Computed values

1. monoclinic hafnium dioxide, Ag interstitial defect, overall spin moment 1 μB when the defect charge is 0, 0 μB when it is -1: HISS + one-dimensional multiphonon theory with HSE06 coupling (remark: one charge is never the lowest (negative U); one vibration describes it poorly; near or past the s-wave limit, so it only shows fast capture; such values missed their lab check badly, and real capture can be far faster) direct multiphonon capture cross-section at 300 K (electron capture at charge 0) 5.2e-13 cm²
2. Mg/Zr co-substituted wurtzite Al0.75Sc0.25N with cation-site fractions of 2.08% Mg and 2.08% Zr, fully relaxed Al34Sc12ZrMgN48 supercell, one special quasi-random structure: PBEsol longitudinal sound speed along c at open circuit 8.82 km/s